Simulation summary

crystal, symmetry, case, method, remark, result, measured
CaWMnP2, I-4m2, +1% uniaxial strain along [100], DFT-r2SCAN, -, "near-Fermi-level density of states (DOS, window half-width ≈ 0.2 eV) 0.527 states/eV per atom; spin polarization near the Fermi level 2.59 %; largest local magnetic moment (spin contribution) 3.196 μB", -
Ag₂CuIn₂ intermetallic, C2/m, (010)-plane biaxial strain: +1.5%, DFT-r2SCAN, -, "near-Fermi-level density of states (DOS, window half-width ≈ 0.2 eV) 0.285 states/eV per atom; ΔE vs. the undeformed cell 2.914 meV/atom; average of the two in-plane principal stresses (tension taken as positive) 1.651 GPa", -
ScTiIr2, P4/mmm, -, PET-OMat-S (machine-learned potential), -, volume per atom 16 Å³ per atom, -
lithium hexafluoroniobate, R3̄, -, vdW-DF-cx, doubtful: it relaxed to a cell whose proportions differ from the given one's by over 8%, elastic modulus C33 51.65 GPa; elastic modulus C44 19.95 GPa; Voigt-Reuss-Hill Poisson ratio ν_VRH 0.145; longitudinal wave speed cL in a polycrystal 3.398 km s⁻¹; vt (polycrystal) 2.190 km s⁻¹; elastic Debye temperature θD 303.5 K, -
ordered PbCd₂S₀.₅Se₂.₅, P3m1, -, PET-OMat-S (machine-learned potential), -, volume per atom 32 Å³ per atom, -
Mn₈Co₁₀NiPd intermetallic, I4/mmm, at 2.5 GPa, DFT-r2SCAN, -, "near-Fermi-level density of states (DOS, window half-width ≈ 0.4 eV) 0.847 states/eV per atom; spin polarization near the Fermi level 27.65 %; largest local magnetic moment (spin contribution) 2.993 μB", -
indium monoantimonide, Cmcm, -, BEEF-vdW, -, optical reflectivity at a wavelength of 589 nm 73.51 %; n at 589 nm 2.965; imaginary part of the refractive index at 589 nm 5.390; n at 193 nm 0.624; imaginary part of the refractive index at 193 nm 2.133, InSb (F-43m): refractive index 3.96 (at 10000 nm)
Au₃In intermetallic, I4/mmm, -, DFT-r2SCAN, -, "near-Fermi-level density of states (DOS, window half-width ≈ 0.2 eV) 0.297 states/eV per atom; Fermi velocity averaged over the Fermi surface 12.14 10⁵ m/s", -